{"compound": "bare Si(100), with buckled dimers (p(2×2))", "system": "band of the symmetric C-H stretch of CH2 bonded to C and N (the lower in wavenumber of 2 such; one mode per cell) at the reacting site after the step Hf(NEtMe)4 → Hf(NEtMe)3* + NEtMe*, 1.2 nm² cell", "method": "rev-vdW-DF2", "remark": "not checked against measurements; the product may have lower forms", "IR intensity per cell from the dynamic dipole normal to the surface [km/mol]": 14}
{"compound": "OH-terminated α-cristobalite SiO₂(101) with 4.9 single Si-OH groups per nm²", "system": "band of the antisymmetric Si-O stretch of O bonded to two Si (one mode per cell) at the reacting site after the step O-H* + SiH2I2 → O-SiH2I* + HI, supercell cross-section 1.6 nm²", "method": "DFT-PBEsol", "remark": "not checked against measurements; the product may have lower forms; rough, from few k-points", "total in-plane IR intensity per cell (both components added) [km/mol]": 150}